[HISS] V_O defect in the interface region of SiO2 on Si(110), 2.6 Å into the amorphous SiO2 from interface 1, total charge 0, reaction: Si-Si + H2 → Si-H + H-Si (remark: one path at one site in one model; may include a change elsewhere in the stack; not checked against measurements): initial-state energy relative to the isolated neutral site and gas-phase H2 = 0.08 eV, saddle-point energy relative to the neutral site and H2 at infinite separation = 2.38 eV, formation energy of the final state from the neutral site and gas-phase H2 = -0.89 eV
[HISS] an O vacancy near the interface of amorphous Hf0.5Zr0.5O2 on amorphous SiO2, 1.2 Å into the amorphous Hf0.5Zr0.5O2 from interface 1, total charge 0, reaction: the O vacancy + H2 → 2 H on its cations (remark: one path at one site in one model; may include a change elsewhere in the stack; the start differs between HSE06 and r2SCAN; not checked against measurements): initial-state energy relative to the isolated neutral site and gas-phase H2 = 0.23 eV
[RPBE] a regular Si-O bond near the interface of amorphous HfO2 on amorphous SiO2 (model 2), 0.7 Å into the amorphous SiO2 from interface 1, total charge 0, reaction: Si-O + H2 → Si-H + H-O (remark: one path at one site in one model; an end point may not be fully relaxed; may include a change elsewhere in the stack; not checked against measurements): initial-state energy relative to the isolated neutral site and gas-phase H2 = 0.08 eV, saddle-point energy relative to the neutral site and H2 at infinite separation = 2.86 eV, formation energy of the final state from the neutral site and gas-phase H2 = 2.24 eV
[HISS] an O vacancy near the interface of Al2O3 on As-terminated In0.5Ga0.5As(001), 1.8 Å into the amorphous Al2O3 from interface 1, the upper As-terminated (001) face of In0.5Ga0.5As against Al2O3, total charge 0, reaction: the O vacancy + H2 → 2 H on its cations (remark: one path at one site in one model; an end point may not be fully relaxed; the path dips below its start; not checked against measurements): initial-state energy relative to the isolated neutral site and gas-phase H2 = 0.57 eV
[DFT-HSE06] missing oxygen atom near the interface of o-Hf0.5Zr0.5O2(100) on a-Al2O3, 2.3 Å into the amorphous Al2O3 from interface 1, total charge 0, reaction: the O vacancy + H2 → 2 H on its cations (remark: one path at one site in one model; not checked against measurements): initial-state energy relative to the isolated neutral site and gas-phase H2 = 0.63 eV, saddle-point energy relative to the neutral site and H2 at infinite separation = 1.52 eV, formation energy of the final state from the neutral site and gas-phase H2 = -0.54 eV